Simulation summary

Formula; Space group; Theory; Cell length a [Å]; Lattice parameter b [Å]; Length of lattice vector c [Å]; Volumetric mass density [g/cc]; Average distance from each atom to its closest neighbor [Å]; β angle of the conventional unit cell [°]
In2Al5PAs6; Cm; r²SCAN; 13.49; 4.074; 12.26; 4.187; 2.459; 95.76